r2SCAN+SOC gives Bi at the Sb position in rhombohedral Hf2GeSb (space group R3m, rhombohedral) (1-in-13 replacement) (remark: doubtful: it includes the strain energy of another functional's geometry) a ΔE_sub of 0.81 eV.